DFT results

| Compound | Symmetry | Theory | Result |
|---|---|---|---|
| orthorhombic BaCuScS3 | Cmcm | an optimally tuned hybrid (PBE-based, with a spin-orbit correction) | computed energy difference ΔE_g between the smallest direct and fundamental band gaps using the optimally tuned (OT) hybrid 0.24 eV |
| pyrite-type ZnSe2 | - | an optimally tuned hybrid (PBE-based, with a spin-orbit correction) | computed energy difference ΔE_g between the smallest direct and fundamental band gaps using the optimally tuned (OT) hybrid 0.34 eV |
| KSi2N3 | Cmc21 | an optimally tuned hybrid (PBE-based) | computed energy difference ΔE_g between the smallest direct and fundamental band gaps using the optimally tuned (OT) hybrid 0.43 eV; optimally tuned α_SR 27.5 %; spread of the Wannier function used for tuning 1.53 Å² |
| RaAg2GeS4 | I-42m | an optimally tuned hybrid (PBE-based, with a spin-orbit correction) | computed energy difference ΔE_g between the smallest direct and fundamental band gaps using the optimally tuned (OT) hybrid 0.61 eV |
| YP5 | P21/m | an optimally tuned hybrid (PBE-based, with a spin-orbit correction) | computed energy difference ΔE_g between the smallest direct and fundamental band gaps using the optimally tuned (OT) hybrid 0.66 eV |
| tetragonal AlAsO4 | I-4 | an optimally tuned hybrid (PBE-based, with a spin-orbit correction) | computed energy difference ΔE_g between the smallest direct and fundamental band gaps using the optimally tuned (OT) hybrid 0.00 eV |
| double perovskite Sr2ZnWO6 | P2_1/c | an optimally tuned hybrid (PBE-based, with a spin-orbit correction) | computed energy difference ΔE_g between the smallest direct and fundamental band gaps using the optimally tuned (OT) hybrid 0.13 eV |
| monoclinic LaGaTe2 | P2_1/m | an optimally tuned hybrid (PBE-based, with a spin-orbit correction) | computed energy difference ΔE_g between the smallest direct and fundamental band gaps using the optimally tuned (OT) hybrid 0.05 eV |
| orthorhombic SrAg2SnS4 | I222 | an optimally tuned hybrid (PBE-based, with a spin-orbit correction) | computed energy difference ΔE_g between the smallest direct and fundamental band gaps using the optimally tuned (OT) hybrid 0.75 eV |
| orthorhombic CaB2C6 | Amm2 | an optimally tuned hybrid (PBE-based) | computed energy difference ΔE_g between the smallest direct and fundamental band gaps using the optimally tuned (OT) hybrid 0.00 eV; optimally tuned α_SR 17.7 %; spread of the Wannier function used for tuning 2.64 Å² |
| rhombohedral TlLuTe2 | R-3m | an optimally tuned hybrid (PBE-based, with a spin-orbit correction) | computed energy difference ΔE_g between the smallest direct and fundamental band gaps using the optimally tuned (OT) hybrid 1.02 eV |
| orthorhombic LiGe2N3 | Cmc2_1 | an optimally tuned hybrid (PBE-based, with a spin-orbit correction) | computed energy difference ΔE_g between the smallest direct and fundamental band gaps using the optimally tuned (OT) hybrid 0.00 eV |